Computed values

Re4Fe2PtCo3 (space group P4mm)
functional: r2SCAN+SOC
mean density of states in a window of roughly ±0.2 eV centred on EF: 0.711 states/eV per atom
highest spin magnetic moment among all atomic sites: 2.454 Bohr magnetons
largest magnitude of the atomic orbital moment μL: 0.114 Bohr magnetons